crystal & case & theory & remark & Gibbs energy of the reactant complex relative to the separated reactants (25 °C) [kJ/mol] & Gibbs energy of the first intermediate relative to the separated reactants (adduct, 25 °C) [kJ/mol] & Gibbs energy of the second transition state relative to the separated reactants (Si-F forms, 25 °C) [kJ/mol] & Gibbs energy of the second intermediate relative to the separated reactants (adduct, 25 °C) [kJ/mol] & Gibbs energy of the third intermediate relative to the separated reactants (adduct, 25 °C) [kJ/mol] & Gibbs energy of the fourth transition state relative to the separated reactants (H transfer, 25 °C) [kJ/mol] \\
\hline
cleavage by HF$_2$⁻ of the Si–N bond of Si(SiH$_3$)$_2$(NH$_2$)–NHSiH$_3$, a silicon-rich silicon nitride cluster, in aqueous medium & 3 further explicit waters, etchant at 1 mol/L, associative path & ωB97M-V/SMD//B3LYP-D4 & this method missed its lab check & 27.9 & -24.5 & 24.0 & -6.3 & 9.5 & 22.7 \\